First-principles data

Calculations on ZnCu₄Y₅ (space group P4/mmm) with DFT (r2SCAN) yield a reflectance (λ = 450 nm) of 37 %, a reflectance (λ = 550 nm) of 40 %, a reflectance (λ = 633 nm) of 44 % and a reflectance (λ = 650 nm) of 46 %.